Formula	Space group	Method	Remark	ΔEf [eV per atom]
CrRuFeAl	F-43m	WC	-	-0.22
rhombohedral AlGa4In2As7	R3m	PET-OMAD-S (machine-learned potential)	-	-0.27
trigonal TlSrO6Br	P312	r2SCAN meta-GGA	doubtful: two programs disagree under PBEsol	-0.74
Ba6CaAu	I4/mmm	r2SCAN meta-GGA	-	-0.05